Mg₄SnSiO₈ in C2/m, no. 12 was studied in DFT-PBEsol, where its calculated minimum vertical band gap equals 2.877 eV.